PET-OMat-S (machine-learned potential) run on As1 Be1 Cs2 P1 Rb2 (space group R3m, No. 160), (0001) in-plane biaxial strain of +2.25% finished: strain energy per atom = 3.538 meV/atom, average in-plane stress (tensile positive) = 0.590 GPa
SevenNet-0 (machine-learned potential) run on B20 PtAl, shear strain of +2.25% between the [110] and [001] directions finished: strain energy per atom = 0.798 meV/atom, shearing stress (τ) = 0.768 GPa
WC run on zinc-blende BeS, +2% biaxial (111) strain at constant perpendicular cell length finished: strain energy per atom = 7.940 meV/atom, average in-plane stress (tensile positive) = 4.556 GPa
MACE-MPA-0 (machine-learned potential) run on Mn2CoAl (space group F-43m), -1% uniaxial strain along [001] finished: strain energy per atom = 0.420 meV/atom, applied uniaxial stress (σ > 0 for tension) = -1.174 GPa
r²SCAN+D3(BJ) run on Mg1 Se1 (space group P4_2/mnm, No. 136), (100) in-plane biaxial strain of +1.6% finished: strain energy per atom = 0.167 meV/atom, average in-plane stress (tensile positive) = 0.365 GPa
DFT-r2SCAN run on Sc2AlN3 (space group C2/m), +2.25% shear strain between [010] and [100] finished: strain energy per atom = 2.311 meV/atom, shearing stress (τ) = 3.162 GPa
PET-OMAD-S+D3(BJ) (machine-learned potential) run on KIrS2 (space group R3m), +1.5% uniaxial strain along [0001] finished: strain energy per atom = 1.120 meV/atom, applied uniaxial stress (σ > 0 for tension) = 1.236 GPa
Stillinger-Weber (force field) run on Hg3 Te5 Zn2 (space group I-4m2, No. 119), +2.4% uniaxial deformation along [001] finished: strain energy per atom = 2.032 meV/atom, applied uniaxial stress (σ > 0 for tension) = 0.873 GPa
DFT-PBEsol run on Ga2 In1 N4 Y1 (space group I-4, No. 82), (001) in-plane biaxial strain of -1.2% finished: strain energy per atom = 1.544 meV/atom, average in-plane stress (tensile positive) = -1.529 GPa
PET-OMAD-S (machine-learned potential) run on Hf1 O2 (space group Pca2_1, No. 29), -3% biaxial (001) strain at constant perpendicular cell length finished: strain energy per atom = 37.04 meV/atom, average in-plane stress (tensile positive) = -19.44 GPa
PET-OMAD-S (machine-learned potential) run on Al3 Ga2 N5 (space group R3m, No. 160), (0001) in-plane biaxial strain of -2.4% finished: strain energy per atom = 18.02 meV/atom, average in-plane stress (tensile positive) = -11.54 GPa
DFT-PBEsol run on Al2 As5 B2 In1 (space group R3m, No. 160), shear strain of +1.12% between the [11-20] and [0001] directions finished: strain energy per atom = 0.281 meV/atom, shearing stress (τ) = 0.401 GPa
DFT-r2SCAN run on Bi1 In2 S6 Sb1 (space group Pmn2_1, No. 31), +1.5% biaxial (100) strain at constant perpendicular cell length finished: strain energy per atom = 2.009 meV/atom, average in-plane stress (tensile positive) = 0.833 GPa
BLYP run on InGaZnO4 (space group R3m), +4.5% shear strain between [0001] and [11-20] finished: strain energy per atom = 4.615 meV/atom, shearing stress (τ) = 2.600 GPa
DFT-PBEsol run on Mg2 Se1 Te3 Zn2 (space group R3m, No. 160), +2% [11-20] uniaxial strain, lateral dimensions fixed finished: strain energy per atom = 2.569 meV/atom, applied uniaxial stress (σ > 0 for tension) = 1.408 GPa
DFT-PBEsol run on BaMn2Sn2 (space group I4/mmm), +1.5% shear strain between [100] and [001] (remark: doubtful: a reported test of magnetic order or of stability may not show what is said of it) finished: strain energy per atom = -0.860 meV/atom, shearing stress (τ) = -0.352 GPa
LDA+U run on ilmenite-type ZnTiO3 (space group R-3), +2.4% biaxial strain in the (0001) plane, other dimensions held finished: strain energy per atom = 18.93 meV/atom, average in-plane stress (tensile positive) = 11.83 GPa
rev-vdW-DF2 run on C1 Si1 (space group Cmmm, No. 65), shear strain of +6.75% between the [010] and [100] directions finished: strain energy per atom = 2.632 meV/atom, shearing stress (τ) = 0.911 GPa
r²SCAN+D4 run on Ba2ZnH6 (space group P-3m1), +2.4% biaxial strain in the (0001) plane finished: strain energy per atom = 5.271 meV/atom, average in-plane stress (tensile positive) = 2.585 GPa
GFN1-xTB (tight binding) run on Al3 As2 P1 (space group P3m1, No. 156), +2% uniaxial deformation along [1-100] finished: strain energy per atom = 2.285 meV/atom, applied uniaxial stress (σ > 0 for tension) = 1.715 GPa
DFT-PBEsol run on Mo1 O8 V2 (space group Cmm2, No. 35), -2% uniaxial deformation along [001] finished: strain energy per atom = 0.860 meV/atom, applied uniaxial stress (σ > 0 for tension) = -1.165 GPa
DFT-PBEsol run on GaAl4N2P3 (space group I-4m2), -1.6% biaxial strain in the (001) plane finished: strain energy per atom = 4.021 meV/atom, average in-plane stress (tensile positive) = -2.594 GPa
DFT-PBEsol run on hexagonal La2O3, +3% uniaxial deformation along [11-20] finished: strain energy per atom = 4.005 meV/atom, applied uniaxial stress (σ > 0 for tension) = 2.701 GPa
rVV10 run on PtSSe (space group R-3m), +3.6% shear strain between [1-100] and [0001] finished: strain energy per atom = 0.704 meV/atom, shearing stress (τ) = 0.240 GPa